First-principles data

* N replacing O near the interface of an amorphous Al2O3 layer on amorphous In3GaZn2O8, 0.1 Å into the amorphous In3GaZn2O8 from interface 1, at a site bonded to 1 Al + 1 Ga + 1 In: DFT (r2SCAN) (remark: one site in one model; a metastable level in HSE06; the glass itself may hold the carrier; includes a wider rearrangement of the stack; not converged with the cell's size; an unsure charge correction; its depth differs with its charge; the same calculation in HSE06 missed its lab check) +4/-1 CTL referenced to the VBM of amorphous In3GaZn2O8 1.08 eV
* Ga replacing Hf near the interface of an amorphous HfO2 layer on amorphous In3GaZn2O8, 0.1 Å into the amorphous In3GaZn2O8 from interface 1, at a site bonded to 6 O: hybrid DFT (HSE06) (remark: one site in one model; the glass itself may hold the carrier; involves a charge at which the stack's own anions bond to each other; this method missed its lab check) +1/-1 CTL referenced to the VBM of amorphous In3GaZn2O8 1.30 eV, depth of the (+1/-1) defect level below the conduction band edge of amorphous In3GaZn2O8 0.96 eV, +1/-1 CTL referenced to the VBM of amorphous HfO2 1.71 eV, depth of the (+1/-1) defect level below the conduction band edge of amorphous HfO2 3.84 eV